* fluorinated monoclinic-HfO2(001) slab with 7.6 bridging F atoms/nm², recoil ejection of Hf from the surface, kick 25° from the outward normal at a random open azimuth to the Hf atom, which has 4 Hf-O and 2 Hf-F bonds to the surface and lies 1.13 Å below the highest atom, 1.06 nm² cell at 0 K: DFT-r2SCAN (remark: not checked against measurements) unrelaxed removal energy of neutral Hf (all atoms fixed) 25.41 eV